First-principles data

According to r2SCAN+rVV10, the (11-22) surface of Sr5PtBi3 [P63/mcm] has an E$_{surf}$ of 0.64 J m-2. At the r2SCAN level, the (0001) surface of KBiO3 [R-3] shows an E$_{surf}$ of 0.26 J m-2. At the r2SCAN+U+rVV10 level, the (10$\bar{1}$2) facet of CuTcO$_4$ [P3$_1$21, No. 152] (remark: perhaps lowered by a distortion) shows an E$_{surf}$ of 0.35 J m-2. According to r2SCAN+rVV10, the (101) facet of NaLiMgSnSe$_4$ [P2$_1$, No. 4] has an E$_{surf}$ of 0.37 J m-2. According to r2SCAN, the (211) facet of La$_4$PdGa$_{12}$ [Im$\bar{3}$m, No. 229] has an E$_{surf}$ of 0.92 J m-2. According to r2SCAN, the (11-20) surface of Ni3Ga3Ge2 [R-3m] (no spin) has an E$_{surf}$ of 1.20 J m-2. At the r2SCAN+rVV10 level, the (1$\bar{1}$1) facet of YZr$_4$O$_9$ [P1, No. 1] (remark: may be polar) shows an E$_{surf}$ of 1.28 J m-2. According to r2SCAN, the (100) surface of ZnTa2O6 [P42/mnm] has an E$_{surf}$ of 1.10 J m-2. At the PBEsol level, the (111) surface of Ti2WNi [Fm-3m] (no spin) shows an E$_{surf}$ of 2.69 J m-2. According to r2SCAN, the (310) surface of TmRu [Pm-3m] has an E$_{surf}$ of 1.98 J m-2. According to r2SCAN, the (151) surface of YSnGe [Cmcm] has an E$_{surf}$ of 0.89 J m-2. At the r2SCAN level, the (10$\bar{1}$2) facet of ScTaFe$_4$ [P$\bar{6}$m2, No. 187] shows an E$_{surf}$ of 2.61 J m-2. At the r2SCAN+rVV10 level, the (010) facet of Ba$_2$Sn$_2$Bi [Cmmm, No. 65] shows an E$_{surf}$ of 0.39 J m-2. According to r2SCAN, the (120) facet of YHfAu$_6$ [P2$_1$/m, No. 11] has an E$_{surf}$ of 1.05 J m-2. According to r2SCAN, the (021) facet of (NH$_4$)$_2$CsAgZn$_4$F$_{12}$ [Pm, No. 6] has an E$_{surf}$ of 0.47 J m-2. At the r2SCAN level, the (21$\bar{3}$1) facet of Hf$_{10}$Ge$_7$ [P$\bar{3}$1m, No. 162] shows an E$_{surf}$ of 1.95 J m-2. According to r2SCAN+U+rVV10, the (10$\bar{1}$) facet of Sr$_3$CuNb$_2$O$_9$ [C2/m, No. 12] has an E$_{surf}$ of 1.16 J m-2. At the r2SCAN level, the (001) facet of beta-hafnium molybdate shows an E$_{surf}$ of 0.59 J m-2. According to r2SCAN, the (310) facet of MgPtCl$_4$ [Cmmm, No. 65] (remark: perhaps lowered by a distortion) has an E$_{surf}$ of 0.03 J m-2. At the r2SCAN level, the (100) facet of zinc-blende boron phosphide (remark: may be polar) shows an E$_{surf}$ of 2.43 J m-2. At the r2SCAN level, the (130) facet of Ti$_2$Si [Immm, No. 71] shows an E$_{surf}$ of 1.91 J m-2. At the r2SCAN level, the (211) facet of Hf$_2$ZrTa$_2$FeOs$_6$Ir$_3$Al$_5$ [P1, No. 1] (nonmagnetic calculation) (remark: may be polar) shows an E$_{surf}$ of 3.05 J m-2. According to r2SCAN, the (11$\bar{2}$6) facet of MnTi$_3$Te$_6$ [R$\bar{3}$, No. 148] has an E$_{surf}$ of 0.32 J m-2. At the r2SCAN level, the (31$\bar{1}$) facet of Fe$_8$Ga [C2/m, No. 12] shows an E$_{surf}$ of 2.35 J m-2. According to r2SCAN, the (121) facet of ThZrO$_4$ [C2/c, No. 15] has an E$_{surf}$ of 1.20 J m-2. At the r2SCAN level, the (0001) surface of WRu3 [P63/mmc] shows an E$_{surf}$ of 2.58 J m-2. According to r2SCAN, the (001) facet of LuTiSi [P4/nmm, No. 129] has an E$_{surf}$ of 1.01 J m-2. At the r2SCAN level, the (210) facet of CaF$_2$ (calcium fluoride) [P4$_2$/mnm, No. 136] shows an E$_{surf}$ of 0.64 J m-2. As measured, CaF2 (phase not stated) has a surface energy of 0.45 J/m² (78 K). At the r2SCAN+rVV10 level, the (211) facet of CdAs$_2$ (cadmium diarsenide) [I4$_1$22, No. 98] shows an E$_{surf}$ of 0.66 J m-2. According to r2SCAN, the (11$\bar{2}$1) facet of Ta$_6$CN$_2$ [P$\bar{3}$1m, No. 162] has an E$_{surf}$ of 2.72 J m-2. According to r2SCAN, the (311) facet of Sr$_6$SnO$_8$ [Fm$\bar{3}$m, No. 225] has an E$_{surf}$ of 1.12 J m-2. According to r2SCAN+rVV10, the (0001) facet of KY$_2$SbTe$_2$ [P$\bar{3}$m1, No. 164] (remark: may be polar) has an E$_{surf}$ of 0.84 J m-2.